Computed values

LiNi2Si (space group Fm-3m) by WC -> E_f -0.5 eV atom⁻¹
Mg2SiGeO6 (space group C2/m, No. 12) by MS0 -> E_f -2.5 eV atom⁻¹
K2Mg2PBi (space group P4mm) by PET-MAD-S 1.6 (machine-learned potential) -> E_f -0.7 eV atom⁻¹
TaRu2Si (space group P4/mmm, No. 123) by PET-MAD-S 1.6 (machine-learned potential) -> E_f -0.5 eV atom⁻¹